{"compound": "low-density amorphous structure of InGaZnO4 at 5.53 grams per cubic centimetre", "system": "O atom (neighbours Ga at 1.84 Å (which has 5 O), In at 2.10 Å (5 O), In at 2.15 Å (6 O)), pristine structure from quench run 2, 1 eV line broadening, absolute energy scale set by the measured peak of ZnO", "method": "r2SCAN with a full core hole", "remark": "such values missed their lab check; a learned potential made the glass", "O K-edge XANES onset energy at σ = 0.25 Mb [eV]": 531.64, "O K-edge absorption centroid position in the 528–548 eV window [eV]": 538.59, "position of the 1st of 5 absorption peaks at the O K edge [eV]": 532.9, "energy position of oxygen K-edge XANES peak 2 of 5 [eV]": 534.3, "E_peak (O K-edge absorption, peak 3 of 5) [eV]": 539.1, "location of the 4th of 5 maxima in the O K-edge absorption cross-section [eV]": 543.4}